Compound; Case; Theory; Remark; Result
non-crystalline SiCN hydrogenated to 21 at.% H (cell formula Si46N32C26H28); reaction Si-N + HF → Si-F + H-N of one molecule with one Si-N bond, at one 1.81 Å bond picked for a low transition state, with the attacked Si bonded to 2 N and 2 C, and the leaving N to 3 Si at angles of 95° and 130° to the bond; r2SCAN on r2SCAN+rVV10 geometries; "barely checked against measurements; the glass is a bond-switching model; this glass's gap and easiest reactions may be those of defects; probably about 0.2 eV too low, to judge by coupled cluster on molecules; the highest of 2 saddles"; "transition state energy ETS (referenced to the free gas and pristine glass) -0.03 eV; barrier height from the molecule's lowest-energy configuration adjacent to the bond 0.11 eV"
bare W(110) slab; "reaction HfCp(NMe2)3 → Hf(C5H5)(NMe2)2* + NMe2* (HfCp(NMe2)3 = (cyclopentadienyl)tris(dimethylamido)hafnium) at a full inhibitor layer of 1-hexyne (bound by BuCCH → C6H9* + ½ H2; 5.4 per nm²), 1.48 nm² cell"; rev-vdW-DF2//r2SCAN+rVV10; "not checked against measurements; from a constrained structure, not a true saddle"; "TS energy relative to separated reactants 9.56 eV; activation energy Ea referenced to the adsorbed state 10.09 eV; inhibitor-induced shift in transition-state energy (inhibited minus uninhibited surface, each at its best site) 11.94 eV"
TiSi2O6 (amorphous); reaction Ti-O + H2O → Ti-OH + H-O of one molecule with one Ti-O bond, mean over 3 typical bonds; PBE0-D3(BJ) on r2SCAN+rVV10 geometries; "barely checked against measurements; a learned potential made the glass; probably about 0.2 eV too low, to judge by coupled cluster on molecules; the search is unsure in glasses with a metal; at some sites the attacked bond doesn't fully break; at some sites a higher saddle may lie on the way"; transition state energy ETS (referenced to the free gas and pristine glass) 0.51 eV
hydroxylated monoclinic ZrO2 (-111) surface with a bridging OH density of 4.5 nm⁻²; "reaction C6H11* + H2 → C6H12 + H* at a full inhibitor layer of 3-hexyne (bound by hexyne + H* → C6H11*; 3.0 per nm²), 1.33 nm² cell"; ωB97M-V//r2SCAN+rVV10; "r2SCAN+rVV10 missed its lab check on layers' densities and losses; the reference surface relaxed to a lower form"; "TS energy relative to separated reactants 2.81 eV; reaction energy to the adsorbed products, relative to the separated reactants -0.54 eV; ΔE_rxn (separated reactants → separated products) 0.22 eV; E_des of the gaseous product 0.76 eV"